Simulation summary

formula  symmetry  theory  remark  result  measured
NaLiS  No. 129  r2SCAN  -  high-frequency dielectric constant ε∞ 3.61; lowest optical phonon frequency ω_opt(Γ) 140 cm-1; wavenumber of the highest vibrational mode at the Brillouin zone center with TO–LO splitting 482 cm-1; lowest polar phonon frequency 142 cm-1; zero-frequency birefringence 0.31  -
Ca₂YS₃  No. 12  r2SCAN  -  ρ 3.31 g/cm3; energy relative to competing phases 20 meV per atom; cohesive energy of the solid 5.23 eV per atom; N(EF) 0.29 per eV per atom  -
cubic PbF₂  -  r2SCAN  -  static relative permittivity 30.7  static permittivity = 29.3 (cubic)
ScFeP  No. 62  r2SCAN  -  net magnetic moment μ 0.67 Bohr magnetons per atom  -
Ca₂AgH₆  No. 139  r2SCAN  -  V/N 10.4 Å3/atom  -
Zn₂AlSbN₄  No. 82  r2SCAN  -  net magnetic moment μ 0.00 Bohr magnetons per atom  -
Ca₃In₂P₄  No. 58  r²SCAN+rVV10  -  heat of formation -1.02 eV per atom  -
Ra₂SbI  No. 166  r²SCAN+rVV10  -  ρ 5.91 g/cm3; energy relative to competing phases -19 meV per atom; cohesive energy of the solid 3.45 eV per atom  -
Ca₃SnS₄  No. 47  a calculation of effective masses (r²SCAN on HSE06's structure, without spin-orbit coupling)  -  minimum eigenvalue of the hole effective-mass tensor 0.128 m_e; largest principal effective mass of holes 1.113 m_e; energy separation between the highest and second-highest valence bands at the VBM k-point 2.31 eV  -
La₂GeMoO₈  No. 82  r2SCAN  -  ρ 5.82 g/cm3; energy relative to competing phases -17 meV per atom; cohesive energy of the solid 6.21 eV per atom  -
Ba₇Ir₁₂B₁₂  No. 166  r2SCAN  -  heat of formation -0.60 eV per atom  -
Li₄BaSb₂  No. 194  r2SCAN  -  heat of formation -0.92 eV per atom  -
CaMg₂Sb₂  No. 164  r²SCAN+rVV10  without LO-TO splitting  highest optical phonon frequency at Γ 252 cm-1  -
ScRhSb  No. 216  PBEsol  -  theoretical E_gap 0.00 eV  -
TeI₄  No. 139  r²SCAN+rVV10  -  heat of formation 0.02 eV per atom  TeI4 (phase not stated): formation enthalpy = -0.08739 eV/atom (298.15 K, e.m.f.)
Mg₂PbP₂  No. 164  r2SCAN  -  ion-clamped dielectric constant (r²SCAN) 12.94  -